Simulation summary

In2Ga4P2SbAs3 [P1] by LDA (remark: doubtful: the gap is so narrow that the bands may be inverted) -> effective mass of electrons 0.02 m_0
AlBNP (11-20) surface [P3m1, #156], 6.3 Å film by MS2 -> electron affinity (EA) 3.16 eV
Al₂GaP₃ [C222, #21], Ge dopant on an Al site (site 1 of 3), 1 in 8 by r²SCAN+rVV10 (remark: doubtful: it includes the strain energy of another functional's geometry) -> substitution energy E_sub 2.24 eV
WTaS₂Se₂ [P3m1, #156], vanadium dopant on a Ta site, 1 in 4 by PBE+D3(BJ) -> near-Fermi-level density of states (DOS, window half-width ≈ 0.4 eV) 0.327 states/eV per atom, spin polarization near E_F -5.05 %, net magnetic moment of the simulation cell (spin only) 1.664 μ_B, largest local magnetic moment (spin contribution) 0.955 μ_B
In2Al2PAs3 [Amm2] by MACE-MPA-0 (machine-learned potential) -> volume 25.5 Å3/atom
TiNbGe4 [F222], (110) surface, 8.6 Å film by PET-OMAD-S (machine-learned potential) -> E_surf 1.97 J/m^2
In3NPAs [P3m1], O substituting for N, 1 in 4 by MACE-MPA-0 (machine-learned potential) -> substitution energy E_sub -3.16 eV
RhThSi₃ (1 0 0) surface [I4mm, #107], 8.5 Å film by PBEsol (remark: doubtful) -> near-Fermi-level density of states (DOS, window half-width ≈ 0.2 eV) 0.309 states/eV per atom
WHfO₄ [P-1, #2], Nb dopant on a W site, 25% Nb by PBE -> near-Fermi-level density of states (DOS, window half-width ≈ 0.4 eV) 0.474 states/eV per atom
NaCl-type RbH, neutral Cu interstitial, 32-atom cell by PBEsol -> maximum host-atom displacement 0.878 Å
SnSiO4 [I41/amd], (110) surface, 9.3 Å film by PBE -> E_surf 0.95 J/m^2
Sc₇La [P-6m2, #187] by r2SCAN -> volume 26.3 Å3/atom
body-centered tetragonal C by LDA -> unit cell dimension a 4.324 Å, lattice constant c 2.481 Å, mass density 3.440 g/cm3, ⟨d_NN⟩ 1.505 Å, shortest distance between non-H atoms 1.505 Å [experiment: C (hexagonal, P63/mmc): density = 2.27 g/cm³ (293 K)]
Ge3C5 [P-43m] by PBE -> volume 10.4 Å3/atom
Ti₂GeO₆ [C222, #21] by PBE -> formation energy -2.56 eV per atom
Cr₂TiHf₅N₈ [I4/mmm, #139] by r2SCAN -> volume 10.8 Å3/atom
CdGeP2 [R3m], (11-20) surface, 8.0 Å film by PET-OMat-S (machine-learned potential) -> E_surf 0.34 J/m^2
CaBa₃H₈ [Pm-3m, #221], neutral Ba vacancy, 48-atom cell, from the pure elements by PBEsol+D3(BJ) (remark: doubtful: it includes the strain energy of another functional's geometry) -> formation energy 6.30 eV
TaW3Si8 [P4/mmm], Mo substituting for W (site 2 of 2), 1 in 6 by vdW-DF-cx (remark: doubtful: it includes the strain energy of another functional's geometry) -> substitution energy E_sub -0.39 eV
NiZr₆Te₂ [P-62m, #189] by PET-OMat-S (machine-learned potential) -> volume 21.4 Å3/atom
WNbTe₄ [Cm, #8] by r²SCAN+rVV10 -> near-Fermi-level density of states (DOS, window half-width ≈ 0.2 eV) 0.453 states/eV per atom
TaAg [P4/nmm], (001) surface, 12.1 Å film by PBEsol -> E_surf 4.12 J/m^2
Sc5AlN6 [P2/m], neutral Sc vacancy (site 2 of 3), 24-atom cell by r2SCAN -> average outward movement of the atoms coordinating the defect site 0.095 Å, maximum host-atom displacement 0.111 Å
GaIn₃Se₃S₃ [P1, #1] by r2SCAN (remark: doubtful: it includes the strain energy of another functional's geometry) -> enthalpy of mixing ΔH_mix from the R3 end members In₃GaS₆ and In₃GaSe₆ 7.684 meV atom⁻¹